First-principles data

DFT (r2SCAN) predicts that WPt5 (P4/mmm) (at 20 GPa) has a density of states within about 0.2 eV of the Fermi level of 1.047 states/eV per atom.
DFT (LDA) gives ordered Ta0.25Nb0.75B (Pm-3m) (uniaxially strained by -0.8% along [110]) a density of states within about 0.2 eV of the Fermi level of 0.217 states/eV per atom.